Simulation summary

| Compound | Symmetry | Method | Result |
|---|---|---|---|
| V4O7F5 | P1 | r2SCAN+U | average QTAIM atomic volume of V 6.5 Å³; average QTAIM atomic volume of O 14.4 Å³; average QTAIM atomic volume of F 13.6 Å³ |
| Pr3Li4Ge4 | #71 | r2SCAN | average QTAIM atomic volume of Li 3.6 Å³; average QTAIM atomic volume of Pr 23.1 Å³; average QTAIM atomic volume of Ge 36.0 Å³ |
| Ba8Sb3AsBr4 | #166 | r2SCAN+rVV10 | average QTAIM atomic volume of Ba 31.1 Å³; average QTAIM atomic volume of Sb 57.8 Å³; average QTAIM atomic volume of As 49.9 Å³; average QTAIM atomic volume of Br 45.0 Å³ |
| In5RhTb | #123 | r2SCAN | average QTAIM atomic volume of Tb 18.5 Å³; average QTAIM atomic volume of Rh 21.3 Å³; average QTAIM atomic volume of In 23.9 Å³ |